First-principles data

[r2SCAN] Ba23ZnSb8(BO3)8 [P3m1], (01-12) surface plane: surface energy σ = 0.6 J m-2